Calculated properties

rock-salt RbCl (space group Fm-3m, cubic) / BLYP / electronic permittivity 2.22; vs expt.: electronic permittivity = 2.2 (low temperature)
1:2 ordered perovskite Ba3MgNb2O9, using the r2SCAN-rVV10 relaxed structure / r2SCAN / electronic permittivity 4.50
zirconium selenide ZrSe3 (space group P21/m, monoclinic) / PBE0 / electronic permittivity 7.31
rock-salt AgBr (space group Fm-3m) / r2SCAN / electronic permittivity 5.21; vs expt.: electronic permittivity = 4.68 (low temperature)
orthorhombic BiTaO4, at the r2SCAN+D4 geometry / r2SCAN / electronic permittivity 5.38
NdPO4 (space group P21/c), on the r2SCAN+D4 structure / r2SCAN / electronic permittivity 3.32
CaTe2O5 (space group P21/c, monoclinic), at the r2SCAN+D4 geometry / r2SCAN / electronic permittivity 3.62
sodium tungsten oxide Na2W2O7 (space group Cmce, orthorhombic) / HSE06 / electronic permittivity 2.91
3C-SiC (space group F-43m), on the r2SCAN structure / r²SCAN with independent particles and r²SCAN's gap / electronic permittivity 6.54; vs expt.: electronic permittivity = 6.52 (3C, index squared extrapolated to zero photon energy, refractive index extrapolation)
orthorhombic perovskite TmFeO3 / HSEsol / electronic permittivity 5.01
NaBa4Sb3O12 (space group Im-3m, cubic) / HSE06+D3 / electronic permittivity 3.79
bismutocolumbite (BiNbO4) / HSE06+D3 / electronic permittivity 5.23
gamma-CuI (space group F-43m) / r2SCAN / electronic permittivity 5.70; vs expt.: electronic permittivity = 5.5 (optical dielectric constant)
lawrencite (FeCl2) / PBEsol+U (remark: on the crystal relaxed again in that) / electronic permittivity 3.43
gamma-AgI / BLYP / electronic permittivity 4.90; vs expt.: electronic permittivity = 4.9 (zincblende)
cassiterite (SnO2) / HSE06+D3 / electronic permittivity 3.84; vs expt.: electronic permittivity = 4 (rutile)
Ba2ZnWO6 (space group Fm-3m) / r²SCANh / electronic permittivity 4.36
B1 NaBr / B3LYP / electronic permittivity 2.65; vs expt.: electronic permittivity = 2.62 (NaCl structure, square of refractive index)
double perovskite Ca2AlNbO6 / HSEsol / electronic permittivity 4.02
rock-salt KBr (space group Fm-3m), on the r2SCAN+rVV10 structure / HSE06 (remark: on the structure from r²SCAN+rVV10) / electronic permittivity 2.45; vs expt.: electronic permittivity = 2.35 (squared refractive index extrapolated from visible to infinite wavelength)
Li3BO3 (space group P21/c) / HSEsol / electronic permittivity 2.51
NiTa2O6 (space group P42/mnm), on the r2SCAN+D4 structure / HSE06 (remark: on the structure from r²SCAN+D4) / electronic permittivity 4.83
Bi2ZnB2O7 (space group Pba2, orthorhombic) / PBEsol / electronic permittivity 4.71
beryl (Be3Al2Si6O18) / r2SCAN / electronic permittivity 2.42